1. GaAl3PSbAs2 (space group Amm2, no. 38), (001) biaxial strain, ε = +3.6%: GFN1-xTB (tight binding) V/N 23.3 Å³/atom
2. Ti4WN5 (space group Immm): SevenNet-0 (machine-learned potential) (remark: without LO-TO splitting) maximum zone-center phonon frequency (no LO-TO splitting) 541 cm-1
3. AgCl (space group F-43m, no. 216), +2% [110] uniaxial strain: PBE mass density 4.288 g/cm³, avg. NN distance rNN 2.619 Å, minimum first-shell coordination distance d_min of Ag 2.619 Å, maximum distance from Ag to its first-shell neighbors 2.627 Å, average lateral strain -0.905 %; vs lab value: unstrained AgCl (Fm-3m): density = 5.5 g/cm³ (specific gravity)
4. GaBO2S (space group Ima2, no. 46), +1.2% shear deformation between [010] and [001]: AM05 electron effective mass m* 0.36 m₀
5. BaCaF2I2 (space group R3m, no. 160): SevenNet-l3i5 (machine-learned potential) enthalpy of formation -2.76 eV per atom
6. CuMn2AsSe4 (space group Cm, no. 8), (001) biaxial strain, ε = -2%: PBEsol maximum distance from Mn to its first-shell neighbors 2.474 Å, (001) out-of-plane strain 2.354 %
7. In2GeSiO7 (space group Cm, no. 8), (001) biaxial strain, ε = +3.6%: PBEsol electron effective mass m* 0.28 m₀
8. L12 TaCo3 (space group Pm-3m, no. 221): PBE incompressibility 248 GPa
9. Mn (space group Fm-3m, no. 225): PW91 electronic DOS in a window of about ±0.2 eV centered on the Fermi energy 1.450 states/eV per atom, average band velocity magnitude at EF 4.124 10⁵ m/s
10. inverse perovskite Ti3InN: SevenNet-0+D3(BJ) (machine-learned potential) min. optical phonon freq. at Γ (imag. as negative) 154.1 cm-1
11. rock-salt TaC (space group Fm-3m, no. 225): LDA DOS at EF 0.310 states/eV per atom, average band velocity magnitude at EF 9.924 10⁵ m/s
12. Fe3PtNi3 (space group R3m, no. 160): EAM (force field) G_Hill 48.31 GPa, Young's modulus E in the Hill approximation 130.8 GPa, elastic stiffness c11 249.4 GPa, elastic stiffness c12 116.0 GPa, elastic stiffness c13 85.71 GPa, elastic stiffness c33 270.2 GPa
13. Ir3CuAl12 (space group Pmm2, no. 25): r2SCAN lattice parameter a 4.391 Å, unit-cell parameter b 7.699 Å, c 7.199 Å, mass density 6.577 g/cm³, avg. NN distance rNN 2.486 Å, minimum first-shell coordination distance d_min of Cu 2.404 Å
14. FeCo6Pt (space group P4/mmm), +0.75% biaxial strain in the (110) plane: PBE electronic DOS in a window of about ±0.2 eV centered on the Fermi energy 1.148 states/eV per atom, spin polarization near the Fermi level -68.39 %, maximum site-projected spin moment 2.578 μ_B
15. Tb2BiO2 (space group I4/mmm, no. 139), (100) biaxial strain, ε = +3%: r2SCAN net magnetization 2.38 μ_B/atom
16. HfTi2VO8 (space group Pm): MACE-MPA-0 (machine-learned potential) V/N 11.2 Å³/atom